Computed values

MnFe6Ga3(100) slab in P21/m, #11 / r2SCAN meta-GGA / workfunction: 4.47 eV
calcium monophosphide in P-62m, #189 / r2SCAN meta-GGA / volumetric mass density: 2.45 g cm⁻³ / energy above the convex hull of competing phases: -35 meV atom⁻¹ / cohesive energy: 4.02 eV/atom
Heusler ScPd2In in Fm-3m / DFT (PBEsol) / incompressibility: 137 GPa
SrZr4(AsO4)6 in R-3, #148 / r2SCAN, from the elastic constants / polycrystalline P-wave velocity V_P: 5.05 km/s / polycrystalline transverse sound velocity: 3.09 km/s / Debye temperature (T_D) derived from the elastic tensor: 398 K